Simulation summary

crystal, symmetry, theory, density of states at the Fermi level [per eV per atom]
orthorhombic Ac1 B2 Ru2, "Fddd, no. 70", r²SCAN, 0.42